DFT results

AM05 gives trigonal ScY2Li3S3Te3 (P31m, No. 157) (remark: doubtful: it includes the strain energy of another functional's geometry) a formation energy of -1.5 eV/atom.
LDA gives trigonal AgScTe2 (P3m1, No. 156) a formation energy of -0.7 eV/atom.
r²SCAN+D4 predicts that monoclinic Ga2ZnSrO5 (C2, No. 5) has a formation energy of -2.1 eV/atom.
LDA predicts that Fe2Ga2S5 (P-3m1) (remark: not the ground state; doubtful: it includes the strain energy of another functional's geometry) has a formation energy of -0.5 eV/atom.